Computed values

Within HSE06, a nickel substitutional on ruthenium in hexagonal Ru3Ir in P6_3/mmc, hexagonal (substitution level 1/18) is found to have an energy of substitution of 0.82 eV. A germanium substitutional on arsenic (site 5 of 6) in monoclinic ordered GaP0.25As0.75 in Pm, monoclinic (substitution level 1/12) was studied in LDA (remark: doubtful: it includes the strain energy of another functional's geometry), where its energy of substitution equals 1.12 eV. Within optB88-vdW, La substituting for Ta in Ta3Sn in Pm-3n (1 in 24) (remark: doubtful: it includes the strain energy of another functional's geometry) is found to have an energy of substitution of 2.08 eV. A cobalt substitutional on iron in tetragonal FeAlGe in P4_2/mmc, tetragonal (substitution level 1/8) was studied in SOGGA (remark: doubtful: it includes the strain energy of another functional's geometry), where its energy of substitution equals -0.22 eV. A cadmium substitutional on aluminum in orthorhombic GaAlPAs in Pmm2, orthorhombic (substitution level 1/8) was studied in vdW-DF (remark: doubtful: it includes the strain energy of another functional's geometry), where its energy of substitution equals 1.90 eV. Within r2SCAN, a zirconium substitutional on titanium (site 2 of 2) in monoclinic Bi2Ti4O11 (bismuth tetratitanate) in C2/m, monoclinic (substitution level 1/8) (remark: doubtful: it includes the strain energy of another functional's geometry) is found to have an energy of substitution of -0.71 eV. Within r2SCAN, an yttrium substitutional on vanadium (12-fold site) in tetragonal V3B2 in P4/mbm, tetragonal (substitution level 1/18) (remark: doubtful: it includes the strain energy of another functional's geometry) is found to have an energy of substitution of 5.14 eV. Within AM05, a tungsten substitutional on vanadium (site 2 of 8) in monoclinic V2IrCoGe2 in Pm, monoclinic (substitution level 1/16) (remark: doubtful: it includes the strain energy of another functional's geometry) is found to have an energy of substitution of 1.07 eV. Within LDA, a copper substitutional on iridium in monoclinic Zr3Ir in C2, monoclinic (substitution level 1/8) (remark: doubtful: it includes the strain energy of another functional's geometry) is found to have an energy of substitution of 2.00 eV. Within r2SCAN, a germanium substitutional on ruthenium in orthorhombic ruthenium diboride (substitution level 1/8) is found to have an energy of substitution of 4.80 eV. P substituting for B in MoB3 in R-3m (1 in 24) was studied in PET-OMat-S (machine-learned potential), where its energy of substitution equals 1.77 eV. Within rVV10, Cl substituting for S (site 4 of 8) in Ta2NbWS8 in P3m1 (1 in 32) is found to have an energy of substitution of -0.67 eV.